DFT results

crystal & symmetry & case & functional & remark & result \\
\hline
monoclinic ZrO2 & P21/c & Pd on Zr's site, charge -3, spin 1/2, about C1 symmetry, nucleus: Zr with 7 O at 1.96 to 2.31 Å, 3.69 Å from the atom with the most spin & HSE06 & not checked against measurements & e²qQ/h (⁹¹Zr) 25.0 MHz; electric field gradient asymmetry parameter 0.87 \\
HZO & Pc & complex of an aluminum-on-zirconium substitution and a scandium-on-hafnium substitution (Al_Zr–Sc_Hf), polar orthorhombic phase, Hf and Zr in alternate (001) planes, charge -1, spin 1/2, about C1 symmetry, nucleus: Zr with 7 O at 2.01 to 2.41 Å, 2.41 Å from the atom with the most spin & PBEsol on HSE06 geometries & this charge is never the stable one & e²qQ/h (⁹¹Zr) -31.4 MHz; Voronoi atomic spin population ρ -0.009 electrons \\